Computed values

With r²SCAN, we obtain for a metal with a share of the trapped electrons at an O vacancy holding one H (charge -1; with two electrons trapped on metals) in amorphous ternary oxide containing indium and zinc in a mole ratio of 1 to 2 (remark: such values missed their lab check, which had only other elements; a learned potential made the glass; most sites may ionize in a larger cell; some sites include a lasting rearrangement of the glass; most sites are probably less stable than at charge +1) a ¹¹⁵In NMR quadrupolar coupling magnitude abs(C_Q), averaged over 21 In sites of 258 MHz, a lower end of the range of ¹¹⁵In C_Q magnitudes at 21 indium sites of 156 MHz, a maximum magnitude of the ¹¹⁵In quadrupolar coupling constant C_Q over 21 In sites of 418 MHz, a SD (1σ) of abs(C_Q) for ¹¹⁵In over 21 In sites of 63 MHz, a 6-site mean of the magnitude of C_Q = eQV_zz/h for In-115 bound to 3 O of 303 MHz and a 10-site mean of the magnitude of C_Q = eQV_zz/h for In-115 bound to 4 O of 232 MHz.